Task: estimate the r2SCAN result for the lanthanum indium germanide La2InGe2 (P4/mbm, No. 127).
Answer: net spin moment 0.00 μB/atom

Task: estimate the r²SCAN0 result for BaHf7AsO16 (P1, No. 1) (remark: the magnetic order is undecided).
Answer: net spin moment 0.04 μB/atom